First-principles data

| formula | case | functional | remark | length of the shortest nickel–silicon bond [angstrom] | maximum Ni–Si bond length [angstrom] | interatomic distance of the Ni-C bond (substrate to adsorbate) [angstrom] | interatomic distance of the Ni-Al bond (substrate to adsorbate) [angstrom] |
|---|---|---|---|---|---|---|---|
| pristine NiSi(010) in the Pnma setting with b as the smallest lattice parameter | surface Ni atom (bonded to 4 Si, and to C and Al of the adsorbate; 0.3 Å above the adsorbate-free surface's top heavy atom) beside intact adsorbed AlMe2(OiPr), surface coverage 0.44 nm⁻² | r2SCAN+rVV10 | the thin slab distorts; the surface is metastable, as it has a lower form; at best metastable, as a reacted form is lower | 2.30 | 2.40 | 2.30 | 2.60 |